Computed values

DFT-r2SCAN run on orthorhombic Ga3AlPBi2As (Pmm2, orthorhombic) finished: volume per atom = 26 A^3/atom
DFT-PBEsol run on tetragonal Li2LaAlO4 (I-42m, tetragonal), +1.6% biaxial strain in the (110) plane finished: strain energy per atom = 2.868 meV atom⁻¹, average of the two in-plane principal stresses (tension taken as positive) = 2.509 GPa
DFT-r2SCAN run on NaMgBN2 (I-4m2) finished: static dielectric constant κ = 6
DFT-PBEsol run on tetragonal YTiPt (P4/nmm, tetragonal) finished: theoretical VBM–CBM gap = 0.0 eV
DFT-PBEsol run on trigonal ZrMoCN (P31m, trigonal) (remark: without LO-TO splitting) finished: ω_max(Γ) = 793 1/cm
DFT (LDA) run on orthorhombic Ni5Al3 (Cmmm, orthorhombic), +3% biaxial strain in the (010) plane finished: volume per atom = 11 A^3/atom
r2SCAN+rVV10 run on BaNbP2O8 (C2/m) finished: volume per atom = 14 A^3/atom
mBEEF run on VW3N4 (Amm2), on the lattice of TaW3N4 finished: DOS within ~0.2 eV of EF = 0.534 states/eV per atom